1. the gas-phase reaction CH3CH2NH2 → C2H5 + NH2: a collision-limit estimate on r²SCAN-D4//PBE0-D3(BJ) with Lindemann falloff (remark: not checked against measurements) log10(k_max / s⁻¹) at 300 °C in 100 Pa N2, with k_max an upper bound on the rate constant -10.7
2. pristine AlN (10-10) facet, O atom (bonded to H and C; donating an H bond to N) of intact adsorbed hexafluoroacetylacetone (enol), adsorbed at a surface density of 1.08 × 10¹⁴ per cm²: r²SCAN ΔSCF on r²SCAN+rVV10 geometries (remark: its lab check passed, but had no case like this; at best metastable, as a reacted form is lower) O 1s binding energy (referenced to the vacuum level of the adsorbate-free surface, calibrated to one measured line) 537.17 eV
3. magnesia, point defect Pb_{Mg}, charge state +2, free-carrier scattering neglected, defect concentration 1 × 10²⁰ cm⁻³, T = 300 K, RTA: HSE06 (partly with r²SCAN force constants) + T-matrix and Boltzmann transport (remark: the same calculation in r2SCAN missed its lab check on dopants that give free carriers; the defect's scattering is probably a little low) ν at 50% cumulative κL 6.8 THz, phonon MFP Λ at κ_cum/κL = 50% 19 nm
4. GaSb (F-43m) with Sc replacing 3.12% of the Ga atoms (5.5×10²⁰ cm⁻³), periodically arranged neutral impurities, cell dimensions from r2SCAN+rVV10 for the undoped crystal, no spin-orbit interaction: LAK on r²SCAN geometries (remark: not checked against measurements) shift with doping of the lowest-lying state of the split conduction band minimum (CBM) 0.016 eV, CB-edge spectral weight in the lowest split level 81 %, ΔEC on doping, 2nd-lowest sublevel of the split edge 0.314 eV, spectral weight of the second-lowest sublevel of the split CBM 8 %
5. gas-phase oxidative addition IrCp + CH3OH → IrH(CH3O)Cp: r²SCAN-D4//ωB97X-D3(BJ) (remark: the same calculation in ωB97M-V missed its lab check on activation energies; strong spin-orbit coupling is left out) activation enthalpy at 298 K relative to the separated reactants on the singlet surface -86.6 kJ/mol
6. monoclinic (P21/c) Hf0.5Zr0.5O2 with Ca on 6.25% of the cation sites and Ta on 12.5% of the cation sites, stress-free, one quasi-random Hf13Zr13Ta4Ca2O64 cell: DFT (PBEsol) (remark: not checked against measurements) mean optical dielectric constant 5.16
7. hydroxylated hexagonal La2O3(0001) at a coverage of 10.0 OH per nm², band of the bend of OH bonded to Hf and two La (the 3rd highest in wavenumber of 4 such; one mode per cell) at the reacting site after the step O-HfCl3* + H2O → O-HfCl2(OH)* + HCl (earlier: HfCl4 binds at O-H and loses Cl as HCl), in-plane cell area of 1.2 nm²: rev-vdW-DF2 (remark: not checked against measurements; one of several forms of this termination; the product may have lower forms; less sure, as it couples to atoms that were held) IR intensity per cell from the dynamic dipole normal to the surface 12 km/mol
8. N on O's site near the interface of Al2O3 on GaN(0001), 1.1 Å into the amorphous Al2O3 from interface 1, the Ga face, (0001), of GaN against Al2O3, at a site bonded to 2 Al + 1 Ga, Fermi level at the VBM of GaN, against N2 molecules and O2 molecules: HISS (remark: one site in one model; includes a wider rearrangement of the stack; its depth differs with its charge; not checked against measurements) E_f (q = +2) 3.45 eV, E_f (q = +1) 4.87 eV